Calculated properties

Q: What does rev-vdW-DF2 give for the MoO adsorbate on Mo(110) (remark: this method missed its lab check)?
A: The formation energy (against Mo(s), H2O(g) and H2(g)) is -0.24 eV.

Q: What does HSE give for O vacancy in the vicinity of the a-SiO2/a-Al2O3 interface (z = 3.0 Å into a-SiO2 (z = 0 at interface 2), bonding neighbors: 2 Si, EF = 0 at the a-Al2O3 VBM, O2 molecules as chemical potential reference) (remark: one site in one model; not checked against measurements)?
A: The formation energy (charge +1) is 3.28 eV and the formation energy (charge 0) is 5.45 eV.

Q: What does r²SCAN give for interstitial O in amorphous In-Ga-Zn oxide (In:Ga:Zn = 1:1:4) (at a site where it rests at charge 0 as a peroxide ion, with O bonded to Zn at 2.02 Å, Zn at 2.06 Å, In at 2.62 Å, and O bonded to Zn at 2.03 Å, Zn at 2.05 Å, Zn at 2.10 Å, Fermi level at the conduction band minimum, against ½O2) (remark: a learned potential made the glass; not checked against measurements, and a related check on crystals missed; one site in one model)?
A: The formation energy (charge 0) is 0.59 eV and the formation energy (charge -2) is -0.54 eV.

Q: What does r²SCAN+rVV10//rev-vdW-DF2 give for Mo(cyclo[CCHCHCHCHCH]) adsorbed on Si-terminated Mo5Si3(110) (remark: the same calculation in rev-vdW-DF2 missed its lab check)?
A: The formation energy (against Mo(s), CH4(g) and H2(g)) is 7.02 eV.

Q: What does r²SCAN give for N_O in a-InGaZnO4 (where the host O had bonds of 2.02 Å to Ga and 2.11, 2.16 and 2.29 Å to In, Fermi level at the bottom of the conduction band, with respect to 1/2 N2 and 1/2 O2) (remark: a learned potential made the glass; not checked against measurements, and a related check on crystals missed; one site in one model; includes a lasting rearrangement of the glass)?
A: The formation energy (charge +1) is 5.72 eV.

Task: estimate the HSE result for an O vacancy holding one H in amorphous In-Ga-Zn oxide (In:Ga:Zn = 2:3:1) (mean over sites, Fermi level at the conduction band minimum, against ½O2 and ½H2) (remark: a learned potential made the glass; not checked against measurements; some of its traps are shallow in r2SCAN, and may ionise in a larger cell).
Answer: formation energy (charge -1) 4.45 eV

Task: estimate the rev-vdW-DF2 result for adsorbed CH3C(C)CHC(C)CH2 on Ru(0001) with preadsorbed O at 3.9 atoms/nm² (slab area 1.02 × 10⁻¹⁴ cm² per cell) (remark: this method missed its lab check on clean surfaces).
Answer: formation energy (against CH4(g) and H2(g)) 6.24 eV and change in adsorption energy from the clean surface (positive if weaker) 0.90 eV

Q: What does HISS give for the Cl dopant at the O site of amorphous In-Zn-O with cation ratio In:Zn = 1:2 (averaged over sites, Fermi level at EC, chemical potentials from ½Cl2 and ½O2) (remark: a learned potential made the glass; not checked against measurements; some of its traps are shallow in r2SCAN, and may ionise in a larger cell)?
A: The formation energy (charge -1) is 2.68 eV.

Q: What does RPBE//rev-vdW-DF2 give for Ta(CO) adsorbed on N-terminated ε-TaN(10-11) (remark: the same calculation in rev-vdW-DF2 missed its lab check)?
A: The formation energy (against Ta(s), CH4(g), H2O(g) and H2(g)) is 2.13 eV.

Q: What does optB88-vdW//rev-vdW-DF2 give for AlCpI adsorbed on Al-terminated Al3Ta(110) (remark: the same calculation in rev-vdW-DF2 missed its lab check)?
A: The formation energy (against Al(s), CH4(g), HI(g) and H2(g)) is 3.21 eV.

Task: estimate the r²SCAN+rVV10//rev-vdW-DF2 result for AlH on Al/Ir-terminated IrAl(110) (remark: the same calculation in rev-vdW-DF2 missed its lab check; some starts fell apart, so it may be short-lived).
Answer: formation energy (against Al(s) and H2(g)) -1.53 eV

Q: What does RPBE//rev-vdW-DF2 give for Rh(acac)2(ads) on Rh(111) at a precoverage of 23.5 B nm⁻² (1.57 nm² cell, acac: acetylacetonate) (remark: the same calculation in rev-vdW-DF2 missed its lab check on clean surfaces; the surface itself rearranges; the layer rearranges into a higher form than its reference, and a lower one may exist; the layer has a lower arrangement that the search missed; the search may have missed a lower arrangement of the layer)?
A: The formation energy (against Rh(s), CH4(g), H2O(g) and H2(g)) is 11.98 eV.

Q: What does RPBE//rev-vdW-DF2 give for RuCl(CO)2 adsorbed on the Al-terminated RuAl(100) surface (remark: the same calculation in rev-vdW-DF2 missed its lab check)?
A: The formation energy (against Ru(s), CH4(g), H2O(g), HCl(g) and H2(g)) is 1.46 eV.

Task: estimate the RPBE//rev-vdW-DF2 result for SiHI2 adsorbed on Br-precovered (6.5 nm⁻²) Si-terminated NbSi2(10-12) (slab area 1.53 × 10⁻¹⁴ cm² per cell) (remark: the same calculation in rev-vdW-DF2 missed its lab check on clean surfaces; the surface itself rearranges; the layer rearranges into a higher form than its reference, and a lower one may exist).
Answer: formation energy (against HI(g), SiH4(g) and H2(g)) 0.21 eV

Task: estimate the RPBE//rev-vdW-DF2 result for CCN on Ni-terminated delta-Ni2Si(100) (axes b < a < c) (remark: the same calculation in rev-vdW-DF2 missed its lab check).
Answer: formation energy (against CH4(g), NH3(g) and H2(g)) 5.34 eV

Task: estimate the HSE result for interstitial O in amorphous In-Ga-Zn oxide (In:Ga:Zn = 1:2:1) (mean over sites, Fermi level at the conduction band minimum, against ½O2) (remark: a learned potential made the glass; not checked against measurements, and a related check on crystals missed).
Answer: formation energy (charge 0) 0.95 eV and formation energy (charge -2) -1.33 eV

Q: What does HISS give for F_O in amorphous In-Ga-Zn-O (In:Ga:Zn = 3:2:1) (in place of an O atom that was bonded to Ga at 1.88 and 1.89 Å and In at 2.25 and 2.29 Å, Fermi level at the bottom of the conduction band, with 1/2 F2 and 1/2 O2 as references) (remark: a learned potential made the glass; not checked against measurements; one site in one model; includes a lasting rearrangement of the glass)?
A: The formation energy (charge -1) is 0.64 eV.

Task: estimate the HSE result for an interstitial N2 molecule in amorphous In-Zn oxide (In:Zn = 1:1) (at a site beside a void where it rests at charge 0 as an N2 molecule, with N bonded to Zn at 2.36 Å, and N bonded to Zn at 2.37 Å, Fermi level at the conduction band minimum, against N2 gas) (remark: a learned potential made the glass; not checked against measurements; without dispersion; one site in one model).
Answer: formation energy (charge 0) 2.21 eV

Task: estimate the HSE06 (relaxed in HSE06) result for N on O's site in amorphous Ga-Zn oxide (Ga:Zn = 1:1) (at an O site originally bonded to Ga at 1.79 Å, Zn at 1.90 Å, Zn at 1.95 Å, Fermi level at the conduction band minimum, against ½N2 and ½O2) (remark: a learned potential made the glass; not checked against measurements, and a related check on crystals missed; one site in one model; includes a lasting rearrangement of the glass).
Answer: formation energy (charge +1) 5.87 eV

Q: What does RPBE//rev-vdW-DF2 give for Ti(N(CH3)2)2(NH3)Cl adsorbed on N/Ti-terminated TiN(100) (remark: the same calculation in rev-vdW-DF2 missed its lab check)?
A: The formation energy (against Ti(s), CH4(g), NH3(g), HCl(g) and H2(g)) is 2.00 eV.

Task: estimate the DD-PBE0 result for F on O's site in amorphous In-Zn oxide (In:Zn = 5:1) (at an O site originally bonded to In at 2.04 Å, In at 2.11 Å, In at 2.15 Å, Fermi level at the conduction band minimum, against ½F2 and ½O2) (remark: a learned potential made the glass; not checked against measurements; one site in one model; includes a lasting rearrangement of the glass).
Answer: formation energy (charge -1) 1.50 eV

Q: What does r²SCAN give for O vacancy in the vicinity of the a-InGaZn4O7/a-HfO2 interface (6.6 Å from interface 2 in a-InGaZn4O7, coordinated by 1 Ga, 1 In and 2 Zn, EF at the a-InGaZn4O7 VBM, chemical potential referenced to O2 molecules) (remark: one site in one model; not checked against measurements)?
A: The formation energy (charge +1) is 3.03 eV and the formation energy (charge 0) is 4.11 eV.

Q: What does HSE give for a near-interface H interstitial at coherently strained Al0.5Ga0.5N on GaN(0001) (2.4 Å into the Al0.5Ga0.5N from interface 1, the Ga face, (0001), of GaN against Al0.5Ga0.5N, bonded to 1 N at charge +1, bonded to 2 Al + 1 Ga at charge -1, Fermi level at the VBM of GaN, against H2 molecules) (remark: one site in one model; its depth differs with its charge; not checked against measurements)?
A: The formation energy (charge +1) is -0.68 eV.

Task: estimate the HISS result for interstitial hydrogen near the interface between amorphous Al2O3 and the underlying amorphous InGaZn4O7 (depth of 1.2 Å in amorphous InGaZn4O7 from interface 1, 1 O neighbor(s) in charge state +1, 1 In neighbor(s) in charge state -1, EF = E_VBM of a-InGaZn4O7, referenced to molecular H2) (remark: one site in one model; not checked against measurements).
Answer: formation energy (charge 0) 2.48 eV and formation energy (charge -1) 4.72 eV